Formula, System, Theory, Remark, Result
pristine NiAl (110) facet, "C atom (bonded to 2 F, and to Ni of the surface) of intact adsorbed CF2, coverage 1.08 × 10¹⁴ cm⁻²", r2SCAN+rVV10, "at best metastable, as a reacted form is lower", bond length C-F 1.32 Å; bond length C-Ni (to the surface) 1.79 Å; height above the adsorbate-free surface's top heavy atom 1.9 Å
α-cristobalite SiO2(101) with 2.4 OSiMe3 and 2.4 OH per nm², "C atom (in C4F6; bonded to 2 F and C, and to C of the surface) of reacted hexafluorobutadiene (turned into C5H3F6 (with CH3 from the slab, on Si)), coverage 0.61 per nm²", r2SCAN+rVV10, one of several forms of this termination; other products may be lower, bond length C-F 1.38 Å; bond length C-C 1.53 Å; bond length C-C (to the surface) 1.50 Å; height above the adsorbate-free surface's top heavy atom -0.8 Å
"bare cubic TaN(100), distorted", "C atom (in C4F2; bonded to F and 2 C) of reacted hexafluorobutadiene (split into C4F2 (on N and Ta) and 4 × F (on Ta)), coverage 0.65 per nm²", r2SCAN+rVV10, "the thin slab distorts; the surface is metastable, as it has a lower form; other products may be lower", bond length C-F 1.34 Å; shortest bond length C-C 1.39 Å; longest bond length C-C 1.42 Å; height above the adsorbate-free surface's top heavy atom 1.8 Å
bare C54-TiSi2(001), "C atom (in C4F3; bonded to F and C, and to Si and Ti of the surface) of reacted hexafluorobutadiene (split into C4F3 (on Si and Ti) and 3 × F (on Ti)), coverage 0.64 per nm²", r2SCAN+rVV10, "the thin slab distorts; the surface is metastable, as it has a lower form; other products may be lower", bond length C-F 1.34 Å; bond length C-C 1.39 Å; bond length C-Si (to the surface) 1.90 Å; bond length C-Ti (to the surface) 2.52 Å; height above the adsorbate-free surface's top heavy atom 1.6 Å
clean CoSi₂(111) with the surface stacking sequence Si/Co/Si, "C atom (bonded to 3 F, and to Si of the surface) of intact adsorbed CF3, coverage 0.91 × 10¹⁴ cm⁻²", r2SCAN+rVV10, "at best metastable, as a reacted form is lower", bond length C-F 1.35 Å; bond length C-Si (to the surface) 1.96 Å; height above the adsorbate-free surface's top heavy atom 1.9 Å